First-principles data

When an O atom (bonded to 2 In, 1 Ga and 1 Zn; to 1 In, 1 Ga and 1 Zn without the defect; 3.89 Å from the defect) at an O vacancy (charge +2; the missing O was bonded to 2 Ga and 1 Zn; nearest metals Ga at 2.1 Å, Zn at 2.2 Å, Ga at 2.6 Å, Zn at 3.0 Å and In at 3.2 Å) in amorphous form of InGaZnO4 is calculated with HSE06 on r2SCAN geometries (remark: such values missed their lab check; a learned potential made the glass), the ¹⁷O NMR quadrupolar coupling parameter C_Q is -4.07 MHz.